DFT results

Within r2SCAN meta-GGA, hexagonal Y₂OTe₂ (P6̄m2, no. 187) (+1% axial strain in the [0001] direction) is found to have an atomic volume of 28 Å3/atom.
Within rev-vdW-DF2, rhombohedral TiPbTe₃ (R3m, no. 160) is found to have an electronic DOS in a window of about ±0.2 eV centered on the Fermi energy of 0.569 states/eV per atom.
Within DFT (PBEsol), orthorhombic MgSiAs₂ (Pna2₁, no. 33) (remark: without LO-TO splitting) is found to have a highest Γ-point phonon frequency of 401 cm-1.
As measured, Mn3GaN (Pm-3m) has an ordered moment of 2.34 μB (cubic, for Mn, 4.2 K). Mn3GaN (Pm-3m) was studied in DFT (PBEsol), where its electronic DOS in a window of about ±0.2 eV centered on the Fermi energy equals 0.657 states/eV per atom, its spin polarization around the Fermi energy equals -27.64 % and its largest local magnetic moment (spin contribution) equals 0.837 Bohr magnetons.
Within AM05, orthorhombic Mo₃TaS₆Se₂ (Imm2, no. 44) (remark: doubtful) is found to have an electronic DOS in a window of about ±0.4 eV centered on the Fermi energy of 0.235 states/eV per atom.
Within r2SCAN meta-GGA, orthorhombic Zn₃Mg₂O₅ (Imm2, no. 44) is found to have a unit-cell edge length a of 3.228 Å, a b lattice parameter of 16.09 Å, a c-axis length of 4.558 Å, a calculated density of 4.556 g/cm3 and a mean nearest-neighbour (NN) spacing of 1.968 Å.
Within DFT (PBE), hexagonal AuScC (P6₃mc, no. 186) is found to have an E_form of 0.1 eV atom⁻¹.
Within PET-MAD-S 1.6 (machine-learned potential), trigonal Cr₄Mo₄CN₇ (P3m1, no. 156) ((0001) plane strained biaxially by +1.6%) is found to have a strain energy of 9.653 meV per atom and a direction-averaged in-plane stress σip (positive for tension) of 10.79 GPa.
Within DFT (PBEsol), tetragonal AsGa₂AlP₄ (P4̄m2, no. 115) is found to have an atomic volume of 21 Å3/atom.
trigonal AlGaAsSb (P3m1, no. 156) (+1.6% axial strain in the [0001] direction) was studied in DFT (PBE) (remark: doubtful: the gap is so narrow that the bands may be crossed or inverted), where its calculated bandgap energy equals 0.1 eV.
In experiments on unstrained SnS2 (hexagonal, P-3m1), the band gap is 2.3 eV. 2H-SnS₂ (P3̄m1, no. 164) ((0001) plane strained biaxially by -2.4%) was studied in GW (G0W0 from PBE), where its calculated bandgap energy equals 2.2 eV.
orthorhombic Cu₃Rh (Cmme, no. 67) (under 4 GPa) was studied in BLYP, where its atomic volume equals 13 Å3/atom.
Within MACE-MPA-0 (machine-learned potential), trigonal CdCu₂GeO₄ (P3̄m1, no. 164) is found to have a B0 of 99 GPa.
tetragonal WAu₂S₄ (P4̄2m, no. 111) (-1.5% axial strain in the [110] direction) was studied in PBE+D3(BJ), where its ⟨ε⊥⟩ equals 0.555 %.
Within DFT (PBE), rhombohedral MoW (R3, no. 146) (+1% axial strain in the [11̄00] direction) is found to have a c-axis length of 8.725 Å, a calculated density of 14.31 g/cm3, a mean nearest-neighbour (NN) spacing of 2.603 Å, a minimum first-shell coordination distance d_min of W of 2.528 Å, a longest W bond length in the first coordination shell of 3.129 Å and a ⟨ε⊥⟩ of -0.334 %.
Experiment gives CsBr (Pm-3m) a band gap of 7.18 eV. CsCl-type CsBr was studied in DFT (PBE), where its calculated minimum direct band gap equals 4.257 eV.
orthorhombic Be₃HgCdSe₅ (Imm2, no. 44) (+2.4% axial strain in the [100] direction) was studied in vdW-DF2, where its directionally averaged hole effective mass (harmonic mean) equals 0.320 m_0.
Within PET-MAD-S 1.6 (machine-learned potential), monoclinic IrTi₃Si₄ (Pm, no. 6) (-1.5% axial strain in the [100] direction) is found to have an atomic volume of 14 Å3/atom.
monoclinic MoNb₂ZrN₄ (Cm, no. 8) (ε_biax = +3% in the (100) plane, all other strains zero) was studied in r2SCAN meta-GGA, where its mean nearest-neighbour (NN) spacing equals 2.247 Å, its minimum first-shell coordination distance d_min of Zr equals 2.295 Å and its longest Zr bond length in the first coordination shell equals 2.350 Å.
monoclinic ZnMg₃O₄ (Cm, no. 8) was studied in DFT (PBEsol), where its E_form equals -2.4 eV atom⁻¹.
Within r2SCAN meta-GGA, B2 CoHf is found to have a total magnetic moment per atom of 0.5 μB/atom.
cubic perovskite MgCsF₃ was studied in DFT (PBEsol), where its Poisson's ratio (Hill) equals 0.257, its isotropic aggregate VP equals 5.111 km s⁻¹, its transverse wave speed cT in a polycrystalline solid equals 2.922 km s⁻¹ and its elastic-constant Debye temperature TD equals 395.3 K.
Within DFT (PBE), orthorhombic Ni₅CuFe₂ (Pmmm, no. 47) ((001) plane strained biaxially by +0.5%) is found to have a unit-cell edge length a of 3.525 Å, a b lattice parameter of 3.598 Å, a c-axis length of 7.141 Å, a calculated density of 8.594 g/cm3, a mean nearest-neighbour (NN) spacing of 2.496 Å and a minimum first-shell coordination distance d_min of Cu of 2.518 Å.
orthorhombic CaTiO3 (Pnma) (+1% biaxial strain in the (001) plane) was studied in r2SCAN meta-GGA, where its electron band mass equals 0.75 m_0.